First-principles data

Fe at the Σ3 (112)[1-10] symmetric tilt grain boundary of bcc Mo, one solute atom per 0.73 nm² / RPBE (remark: the same calculation in r2SCAN missed its lab check) / segregation energy from a substitutional site in bulk Mo (negative if bound) (most stable site): -0.17 eV
silver segregated at the Mo(110)∥TiN(001) coincidence interface, substituting on the most open Mo site, one solute atom per 0.84 nm², matched at 12:10 surface cells, rotated by 26.2°, TiN strained by -1.9% and -4.1% / r2SCAN (remark: not checked against measurements; an idealized interface, with no sites tried inside the TiN) / segregation energy from a substitutional site in bulk Mo (negative if bound): -0.97 eV